Task: estimate the DFT-PBEsol result for a neutral S vacancy in B1 lead(II) sulfide (32-atom simulation cell, Pb-rich chemical potentials).
Answer: formation energy E_f 0.96 eV

Task: estimate the DFT (LDA) result for a neutral Ga vacancy in ordered Sc0.8Ga0.2N in R-3m, #166 (40-atom supercell, elemental reference states) (remark: doubtful: it includes the strain energy of another functional's geometry).
Answer: formation energy E_f 6.15 eV

Task: estimate the DFT-PBE result for a neutral In vacancy in ScIn2Al3N6 in P31m, #157 (36-atom supercell, elemental reference states) (remark: doubtful: it includes the strain energy of another functional's geometry).
Answer: formation energy E_f 5.50 eV

Q: What does SevenNet-l3i5 (machine-learned potential) give for a neutral Cl self-interstitial in lithium chloride in Immm, #71 (biaxially strained by +1.6% in the (110) plane, supercell of 32 atoms, chlorine-rich)?
A: The formation energy E_f is 2.36 eV.

Q: What does MACE-MPA-0 (machine-learned potential) give for a neutral C vacancy in ordered Hf0.5Zr0.5C in R-3m, #166 (28-atom supercell, elemental reference states)?
A: The formation energy E_f is 1.12 eV.

Q: What does DFT-PBEsol give for neutral S on the Ta site in a sheet of tantalum disulfide (36-atom simulation cell, S-rich chemical potentials) (remark: doubtful)?
A: The formation energy E_f is 0.95 eV.

Task: estimate the MACE-MPA-0 (machine-learned potential) result for neutral Hf on the Nb site (site 1 of 3) in HfZr2Nb3N6 in Pm, #6 (24-atom supercell, elemental reference states).
Answer: formation energy E_f -1.52 eV

Q: What does DFT-PBEsol give for a neutral N vacancy (next to 4 Hf and 2 Zr) in ordered Hf0.8Zr0.2N in I4/m, #87 (30-atom supercell, elemental reference states)?
A: The formation energy E_f is 3.51 eV.

Task: estimate the MACE-MPA-0 (machine-learned potential) result for neutral Hg on the Zn site in HgZn2Sn3P6 in P-4m2, #115 (24-atom supercell, elemental reference states).
Answer: formation energy E_f 0.99 eV

Q: What does SCAN give for a neutral Sn vacancy (8-fold site) in ordered Sn0.5Ge0.25Si0.25O2 in I-4, #82 (24-atom supercell, elemental reference states) (remark: doubtful: it includes the strain energy of another functional's geometry)?
A: The formation energy E_f is 11.94 eV.

Task: estimate the WC result for neutral Al on the Sc site in ordered YSc0.5Al0.5N2 in R-3m, #166 (32-atom supercell, elemental reference states) (remark: doubtful: it includes the strain energy of another functional's geometry).
Answer: formation energy E_f 2.43 eV

Task: estimate the SevenNet-0 (machine-learned potential) result for a neutral Au vacancy (2-fold site) in mixed-valence perovskite CsAuCl3 (30-atom supercell, elemental reference states).
Answer: formation energy E_f 1.12 eV

Task: estimate the SevenNet-0 (machine-learned potential) result for a neutral Zn vacancy in spinel zinc gallate in Fd-3m, #227 (28-atom supercell, elemental reference states).
Answer: formation energy E_f 6.24 eV

Task: estimate the SevenNet-l3i5 (machine-learned potential) result for the neutral N interstitial in AuAg3 in Cmmm, #65 (32-atom simulation cell, Au-rich chemical potentials).
Answer: formation energy E_f 3.39 eV

Task: estimate the MACE-MPA-0 (machine-learned potential) result for a neutral W vacancy in a sheet of ReMoW2S8 (36-atom supercell, elemental reference states).
Answer: formation energy E_f 4.08 eV

Q: What does DFT-r2SCAN give for neutral Ge on the Si site (site 1 of 2) in Si2CGe in Pmc2_1, #26 (32-atom supercell, elemental reference states) (remark: doubtful: it includes the strain energy of another functional's geometry)?
A: The formation energy E_f is 0.64 eV.

Task: estimate the DFT (LDA) result for a neutral O vacancy (site 2 of 4) in akdalaite (HAl5O8) (28-atom supercell, elemental reference states) (remark: doubtful: it includes the strain energy of another functional's geometry).
Answer: formation energy E_f 7.30 eV

Q: What does PET-OMat-S (machine-learned potential) give for a neutral Se vacancy in spinel ZnCr2Se4 (28-atom supercell, elemental reference states)?
A: The formation energy E_f is 2.75 eV.

Task: estimate the DFT-PBE result for a neutral Nb vacancy in HfNbC2 in P4/mmm, #123 (32-atom supercell, elemental reference states) (remark: doubtful: it includes the strain energy of another functional's geometry).
Answer: formation energy E_f 6.00 eV

Q: What does SevenNet-l3i5 (machine-learned potential) give for a neutral N vacancy in rock-salt HfN in Fm-3m (32-atom cell, N-rich)?
A: The formation energy E_f is 2.93 eV.

Q: What does MACE-MPA-0 (machine-learned potential) give for a neutral S vacancy in Zr2N2S in P6_3/mmc, #194 (30-atom supercell, elemental reference states)?
A: The formation energy E_f is 3.37 eV.

Q: What does PBE+D3(BJ) give for a neutral P vacancy in Al4PAs3 in Pmm2 (32-atom cell, from the pure elements) (remark: doubtful: it includes the strain energy of another functional's geometry)?
A: The formation energy E_f is 4.52 eV.

Q: What does DFT-PBEsol give for a neutral W vacancy in W3Re in Pm-3n, #223 (32-atom simulation cell, Re-rich chemical potentials)?
A: The formation energy E_f is 2.97 eV.

Task: estimate the SevenNet-l3i5+D3(BJ) (machine-learned potential) result for a neutral Se vacancy in ordered ZnSe0.5Te0.5 in R3m, #160 (28-atom supercell, elemental reference states).
Answer: formation energy E_f 3.35 eV